DFT results

HSE06 hybrid DFT run on near-interface Ge_Ga with added H in a-SiO2/a-InGaZnO4 (model 2), 4.1 Å into the amorphous InGaZnO4 from interface 1 (remark: one site in one model; not checked against measurements) finished: binding energy (positive if bound) relative to interstitial H 5.0 Å into the amorphous InGaZnO4, Fermi level at the VBM of amorphous InGaZnO4 = 0.01 eV, E_bind (> 0 if bound) relative to interstitial H 5.0 Å into amorphous InGaZnO4, E_F at mid-gap (a-InGaZnO4) = 0.01 eV, binding energy relative to interstitial H 5.0 Å into amorphous InGaZnO4, bound positive, Fermi level at the amorphous InGaZnO4 conduction band edge = 0.01 eV